First-principles data

K2LaLuTe4 (No. 12) by DFT-PBEsol (remark: doubtful) -> CBM effective mass 0.49 m0
Sb2S3, two-dimensional crystal by DFT-PBE -> CBM effective mass 0.24 m0
InGaAl2Sb4 (No. 25) by DFT (LDA) -> CBM effective mass 0.12 m0
Mg2SnSiO6 (No. 146) by DFT-PBE -> CBM effective mass 0.37 m0
Hg3AsSe4I (No. 186), at 1.5 gigapascals by DFT-PBEsol (remark: doubtful: the k-points may have missed a band edge, or a crossing of bands) -> CBM effective mass 0.15 m0
vacancy-ordered double perovskite Cs2TeCl6, -0.5% uniaxial deformation along [110] by GLLB-SC (remark: doubtful) -> CBM effective mass 0.74 m0
LiNiO6Cl (No. 149), +2% equibiaxial strain in (11-20), other strain components zero by DFT-PBE -> CBM effective mass 2.74 m0
hexagonal InGaO3 by rev-vdW-DF2 -> CBM effective mass 0.19 m0
ordered Ga0.5Al0.5Sb (No. 156) by PBEsol+D3(BJ) -> CBM effective mass 0.08 m0
InGa2AlS6 (R3) by DFT-r2SCAN -> CBM effective mass 0.15 m0
Ag2MgHgAs2S6 (No. 1), +1.5% strain along [100], no Poisson relaxation by mBJ -> CBM effective mass 0.67 m0
Ga2AlPAs2 (No. 6) by r2SCAN+rVV10 (remark: doubtful) -> CBM effective mass 0.20 m0
PbCdSSe (No. 156) by GLLB-SC -> CBM effective mass 0.24 m0
1T-HfS2 (No. 164), +1% uniaxial deformation along [1-100] by GLLB-SC (remark: doubtful) -> CBM effective mass 0.62 m0
stannite-type CuZn2GaS4, -1% uniaxial deformation along [001] by DFT-PBEsol -> CBM effective mass 0.15 m0
Pb2ZrHfO6 (No. 123) by DFT-r2SCAN (remark: doubtful) -> CBM effective mass 0.29 m0
Cd6S2SeTe3 (No. 8), biaxial ε_∥ = -2%, (001) plane by DFT (LDA) -> CBM effective mass 0.06 m0
edgarbaileyite (Hg6Si2O7) by DFT (LDA) -> CBM effective mass 0.66 m0
Pb3ZrTi2O9 (No. 65) by DFT-PBEsol -> CBM effective mass 0.68 m0
Ag3AsO3 (R3c), +2% biaxial strain in the (0001) plane, other dimensions held by DFT-PBEsol (remark: doubtful: the k-points may have missed a band edge, or a crossing of bands) -> CBM effective mass 1.30 m0
BaPbZr2O6 (No. 25), at 2.5 gigapascals by SCAN -> CBM effective mass 0.90 m0
matlockite PbFCl, at 4 gigapascals by SCAN -> CBM effective mass 0.41 m0
ordered Sn0.0625Ge0.3125Si0.625 (No. 1), -1.2% uniaxial deformation along [010] by DFT-PBEsol (remark: doubtful: the gap is so narrow that the bands may be inverted) -> CBM effective mass 0.33 m0
LuTaO4 (No. 119) by DFT (LDA) (remark: doubtful) -> CBM effective mass 0.47 m0
CaO, at 0.5 gigapascals by DFT (LDA) -> CBM effective mass 0.52 m0; vs lab value: CaO (phase not stated) at ambient pressure: electron mass 0.68 m_e (700 to 800 K, polaron, Hall mobility)
perovskite CsCdF3, biaxial ε_∥ = +3%, (111) plane by DFT-r2SCAN -> CBM effective mass 0.42 m0
Cu2AlGaO4 (No. 164) by DFT (LDA) -> CBM effective mass 0.55 m0
In2BN3 (No. 156) by LAK -> CBM effective mass 0.11 m0
GaB7N8 (No. 44), at 0.5 gigapascals by r2SCAN+D4 -> CBM effective mass 0.60 m0
ordered In0.5Ga1.5O3 (No. 8) by DFT-PBE -> CBM effective mass 0.18 m0
HfGeO4 (No. 59) by DFT (LDA) -> CBM effective mass 0.34 m0
ordered Zr0.75Ti0.25O2 (No. 38), -1% uniaxial deformation along [100] by optB88-vdW -> CBM effective mass 2.39 m0